DFT results

| compound | space group | functional | remark | computed band gap [eV] |
|---|---|---|---|---|
| ScV7O19 | P6_3mc, No. 186 | DD-r2SCANH | - | 5.7 |
| RaBaGaTaO6 | F-43m, No. 216 | DFT-r2SCAN | - | 4.5 |
| Li3Pr4InMo8O32 | C2 | r2SCANh | 4f levels left out | 1.6 |
| BeAl2C2 | I-42d, No. 122 | HSE06 with spin-orbit coupling | - | 1.4 |